Within r2SCAN molecular dynamics, one impact of a neutral 14 eV Ar atom on (0001) plane of graphite (45° off-normal incidence, aimed along a line 1.26 Å from one top-layer C atom and 0.43 Å from another, substrate temperature 0 K, depths relative to the highest substrate atom, negative above it) (remark: one trajectory, not a mean) is found to have a kinetic energy of the slab (at 1.3 fs) of 0.00 eV, a kinetic energy of the slab (at 9.2 fs) of 0.00 eV, a kinetic energy of the slab (at 17.2 fs) of 0.02 eV, a kinetic energy of the slab (at 25.6 fs) of 0.34 eV, a kinetic energy of the slab (at 33.1 fs) of 1.55 eV and a kinetic energy of the slab (at 35.2 fs) of 2.00 eV.

Within r2SCAN molecular dynamics, one impact of a neutral 15 eV He atom on adsorbate-free W(100) (target at 0 K, bombarded at normal incidence, line of incidence 1.16 and 1.63 Å from two W atoms in the top surface plane, depth zero at the highest host atom, negative on the vacuum side) (remark: one trajectory, not a mean) is found to have a kinetic energy of the slab (at 58.7 fs) of 3.22 eV, a kinetic energy of the slab (at 103.3 fs) of 2.31 eV and a kinetic energy of the slab (at 145.3 fs) of 2.07 eV.

Within r2SCAN molecular dynamics, one impact of a neutral 25 eV Ar atom on initially bare Cu(111), after adding 9.1 Cl per nm² (incident along the normal, aimed at a point 0.1 Å from the middle of the widest gap between the top atoms, on a line that passes 0.09 Å from Cu 0.5 Å below the top and 1.39 Å from Cu 2.5 Å below the top, slab at 0 K, depths below the host's highest atom, negative above it) (remark: one trajectory, not a mean) is found to have a kinetic energy of the slab (at 46.6 fs) of 11.67 eV, a kinetic energy of the slab (at 62.5 fs) of 14.35 eV, a kinetic energy of the slab (at 79.1 fs) of 11.27 eV, a kinetic energy of the slab (at 95.2 fs) of 10.34 eV, a kinetic energy of the slab (at 111.1 fs) of 8.79 eV and a kinetic energy of the slab (at 154.8 fs) of 6.97 eV.

Within r2SCAN molecular dynamics, one impact of a neutral 15 eV Ar atom on Br-Si(100)(2×1) with one Si-Br bond on each dimer atom (incident along the normal, aimed at a point 0.1 Å from the middle of the widest gap between the top atoms, on a line that passes 1.90 Å from Si 1.2 Å below the top and 0.15 Å from Si 2.5 Å below the top, slab at 0 K, depths below the host's highest atom, negative above it) (remark: the total energy wasn't well conserved; one trajectory, not a mean) is found to have a kinetic energy of the slab (at 661.5 fs) of 4.15 eV.

Within r2SCAN molecular dynamics, one impact of a neutral 4 eV Xe atom on adsorbate-free Pt(111) (45° off-normal incidence, aimed along a line 1.71 Å from one top-layer Pt atom and 0.47 Å from another, substrate temperature 0 K, depths relative to the highest substrate atom, negative above it) (remark: one trajectory, not a mean) is found to have a kinetic energy of the slab (at 1.3 fs) of 0.00 eV, a kinetic energy of the slab (at 27.2 fs) of 0.00 eV, a kinetic energy of the slab (at 53.7 fs) of 0.00 eV, a kinetic energy of the slab (at 80.2 fs) of 0.00 eV, a kinetic energy of the slab (at 107.2 fs) of 0.01 eV and a kinetic energy of the slab (at 136.2 fs) of 0.15 eV.

One impact of a neutral 50 eV Ar atom on bare (-111)-oriented monoclinic HfO2 surface (incident along the normal, aimed at a point 0.1 Å from the highest atom, which is O, on a line that passes 0.10 Å from O at the top and 1.82 Å from Hf 0.9 Å below the top, slab at 0 K, depths below the host's highest atom, negative above it) was studied in r2SCAN molecular dynamics (remark: one trajectory, not a mean), where its kinetic energy of the slab (at 230.4 fs) equals 21.39 eV and its kinetic energy of the slab (at 272.3 fs) equals 16.87 eV.

Within r2SCAN molecular dynamics, one impact of a neutral 5 eV H atom on amorphous SiO2 with 1.4 free OH per nm² (incident along the normal, aimed at a point 0.1 Å from the highest Si atom, on a line that passes 1.28 Å from O at the top and 1.96 Å from H 0.1 Å above the top, slab at 0 K, depths below the host's highest atom, negative above it) (remark: one trajectory, not a mean; a learned potential made the glass) is found to have a kinetic energy of the slab (at 0.3 fs) of 0.00 eV, a kinetic energy of the slab (at 2.3 fs) of 0.00 eV, a kinetic energy of the slab (at 4.4 fs) of 0.00 eV, a kinetic energy of the slab (at 6.6 fs) of 0.02 eV, a kinetic energy of the slab (at 9.4 fs) of 0.20 eV and a kinetic energy of the slab (at 10.3 fs) of 0.33 eV.